Computed values

the (110) TaCoAl2 surface (P4/mmm) (slab thickness = 12.0 Å) was studied in r2SCAN meta-GGA, where its near-Fermi-level density of states (DOS, window half-width ≈ 0.2 eV) equals 0.341 states/eV per atom, its spin polarization around the Fermi energy equals 17.08 % and its maximum site-projected spin moment equals 1.292 Bohr magnetons.
A (010) film of MgCdZnTe3 (about 9 Å thick (on the ordered crystal's own axes), with Se for the outermost Te) was studied in HSE06 hybrid DFT, where its computed minimum vertical band gap equals 2.496 eV.
Within r2SCAN meta-GGA, Ni_Ru in Ba2RuIrGa6 (Fm-3m) (site fraction 1/4) is found to have a near-Fermi-level density of states (DOS, window half-width ≈ 0.4 eV) of 0.344 states/eV per atom.
the (10-10) ZrPtSi surface (P6_3mc) (slab thickness = 14.6 Å) was studied in MVS, where its workfunction equals 4.9 eV.
Pb_Ge in GeCu2O4 (C2/c) (site fraction 1/4) was studied in r2SCAN+rVV10, where its net μ_spin per cell equals 0.000 Bohr magnetons and its maximum site-projected spin moment equals 0.680 Bohr magnetons.
Within MS-B86bl, the (001) SrGeSe3 surface (C2/m) (slab thickness = 14.1 Å) (remark: doubtful: it includes the strain energy of another functional's geometry) is found to have a surface formation energy of 0.1 J/m2.
A 2D slab of 1T-Ta2CS2 (P-3m1) (N = 3 layers) was studied in r2SCAN+rVV10, where its computed electronic band gap equals 0.0 eV.
Within vdW-DF, the (110) Sc4ZrRh5 surface (P4/mmm) (slab thickness = 9.0 Å) is found to have a near-Fermi-level density of states (DOS, window half-width ≈ 0.2 eV) of 0.644 states/eV per atom.